Computed values

| Crystal | Space group | Case | Functional | Remark | Result |
|---|---|---|---|---|---|
| zinc blende indium monophosphide | No. 216 | In on the P site, net spin moment: 3 μB for charge +1, 2 μB for charge 0 | HSE06 + one-dimensional multiphonon theory | from an extrapolated curve; other routes probably dominate; depends on where the coupling is taken; such values missed their lab check badly, and real capture can be far faster | electron capture cross section by direct multiphonon emission at 300 K for the defect in charge state +1 1.5e-18 cm²; electron capture cross section by direct multiphonon emission at 150 K for the defect in charge state +1 2e-19 cm²; electron capture cross section by direct multiphonon emission at 450 K for the defect in charge state +1 3.3e-18 cm²; electron trapping coefficient at 300 K via direct multiphonon emission, trap charge state +1 prior to capture 6.3e-11 cm³/s; thermal activation energy of σn near 300 K, electron capture at q = +1 0.06 eV |
| WO3 glass | - | reaction W-O + HBr → W-Br + H-O of one molecule with one W-O bond, at one 1.7 Å bond picked for a low transition state, with the attacked W bonded to 5 O, and the leaving O to 1 W, in the product | r2SCAN+rVV10 | a learned potential made the glass; other bonds change too; its cells are open ones, with large voids; the attacked bond doesn't fully break | net charge on the attacked W by Bader partitioning 3.04 e; leaving O Bader charge -1.11 e; Bader charge of the molecule-derived Br -0.44 e; net atomic charge of the transferred H from Bader analysis 0.68 e |
| MgAl2O4 glass | - | one Ar atom, most stable site in a single supercell, center 2.15 Å from the nearest unperturbed host atom, shortest guest–host distance d(Ar–O) = 2.59 Å | rev-vdW-DF2 on r2SCAN+rVV10 geometries | not checked against measurements; a learned potential made the glass; bonds of the glass change | energy of solution from the gas phase (negative if energetically favourable) 2.09 eV |
| a-Al2O3/β-Ga2O3(-201) | - | O atom (bonded to 2 Al at 1.76 to 1.78 Å with an angle of 127°; 4.8 Å from the defect's centre; 1.0 Å into the amorphous Al2O3 from the interface) at an O vacancy (charge 0; 1.0 Å into the amorphous Al2O3 from the interface) in a stack | HSE06 ΔSCF | atoms' shifts narrowly missed their lab check; one small model of the interface; the glass has partly ordered | O 1s binding energy shift with respect to the same atom without the defect 0.04 eV |